Within PBE+U, BiCr6SbO12 [F-43m] is found to have a magnetic moment per atom of 1.00 μB/atom.
Ca2CoAg [P4/mmm] was studied in r2SCAN, where its magnetic moment per atom equals 0.17 μB/atom.
Within PBEsol, CoNiC2 [P4/mmm] is found to have a magnetic moment per atom of 0.22 μB/atom.
Within PBEsol, Ru2CoNi [P3m1] (lattice fixed to that of Ru2IrNi) is found to have a magnetic moment per atom of 0.54 μB/atom.